Calculated properties

O-deficient site (V_O) with added H close to the a-Al2O3/a-SiO2 interface (1.2 Å from interface 2 on the amorphous Al2O3 side) was studied in HISS (remark: one site in one model; a metastable level in HSE06; the passivant doesn't stay bonded at the defect; includes a wider rearrangement of the stack; an unsure charge correction; the same calculation in HSE06 missed its lab check), where its transition level above valence band of amorphous Al2O3 (+3/+2) equals 3.84 eV.